{"formula": "YSc2In2N5", "sg": "Cmcm", "xc": "PET-OMAD-S (machine-learned potential)", "V/N [Å3/atom]": 12}
{"formula": "rhombohedral PbZnSeTe", "sg": "R3m, #160", "xc": "PET-MAD-S 1.6 (machine-learned potential)", "V/N [Å3/atom]": 29}